Task: estimate the transition-state theory on rev-vdW-DF2//r2SCAN+rVV10 result for the reaction O-H* + RuCp2 → O-Ru(C5H5)* + CpH (RuCp2 = bis(cyclopentadienyl)ruthenium) at a full inhibitor layer of trimethoxy(propyl)silane (bound by Si(nPr)(OMe)3 + H* → SiC5H13O2* + CH4O; 2.8 per nm²) on amorphous SiO2 with 4.1 OH per nm² (1.45 nm² cell, gas at 10 Pa) (remark: not checked against measurements; from a constrained structure, not a true saddle; one patch of a glass that a learned potential made; the slab has a lower form; with estimated vibrations).
Answer: decadic logarithm of the rate coefficient in s⁻¹ for reaction out of the adsorbed state at 250 °C -42.8

Q: What does HSE06 (relaxed in HSE06) give for O-vacancy defect in low-density a-InGaZnO$_4$ (5.53 g cm⁻³) (E$_F$ at CBM, ½O$_2$ as reference state, 168-atom structure no. 2) (remark: a learned potential made the glass; not checked against measurements)?
A: The sum of the lowest formation energy and the long-range migration barrier, charge +2 is 4.17 eV.